First-principles data

Within HSE06 hybrid DFT, the (100) facet of Ti2TaNb8 (#12) (thickness t = 11.6 Å) is found to have a density of states within about 0.2 eV of the Fermi level of 1.003 states/eV per atom.

Within WC, the (11-20) facet of BaPdCuGa (#160) (thickness t = 8.7 Å) is found to have a density of states within about 0.2 eV of the Fermi level of 0.656 states/eV per atom.

The (110) facet of IrCoGe2 (#225) (thickness t = 6.3 Å) was studied in r2SCAN meta-GGA, where its density of states within about 0.2 eV of the Fermi level equals 0.548 states/eV per atom, its spin polarisation near the Fermi level equals -4.86 % and its largest spin moment on one atom equals 1.544 μB.

Within DFT-LDA, a (11-20) film of RbTeF6 (slab thickness of about 8 Å, indexed in the ordered cell, F atoms nearest the surface replaced with Cl) (remark: doubtful: the average over energy may be far from the value at the Fermi level itself, and can even change the other way) is found to have a density of states within about 0.2 eV of the Fermi level of 0.675 states/eV per atom.

The (010) facet of Au8CuGe2 (#12) (thickness t = 5.3 Å) was studied in DFT-LDA, where its density of states within about 0.2 eV of the Fermi level equals 0.252 states/eV per atom.

The (001) facet of FeCoNi3 (#63) (thickness t = 5.2 Å) was studied in HISS (remark: doubtful: the cells may be in different spin or electronic states, so their differences needn't come from the stated change), where its density of states within about 0.2 eV of the Fermi level equals 0.208 states/eV per atom, its spin polarisation near the Fermi level equals 8.26 % and its largest spin moment on one atom equals 3.452 μB.

The (100) facet of Sc5S2 (#15) (thickness t = 14.5 Å) was studied in HISS, where its density of states within about 0.2 eV of the Fermi level equals 0.677 states/eV per atom.

Within HSE06 hybrid DFT, the (110) facet of Hf5MoRu4 (#123) (thickness t = 4.5 Å) is found to have a density of states within about 0.2 eV of the Fermi level of 0.522 states/eV per atom.